We ran PBE+D3(BJ) on Sb substituting for W (site 1 of 2) in Mo2W2S5Se3 (P3m1, trigonal) (1 in every 6 substituted) (remark: doubtful) and found that its net μ_spin per cell is 0.112 μB and its highest spin moment of any atom is 0.035 μB.

When a two-dimensional (2D) nanosheet of ordered Hf0.4Zr0.6S2 (C2/m, monoclinic) (thickness of 2 layers) is calculated with r2SCAN, the IP is 6.74 eV.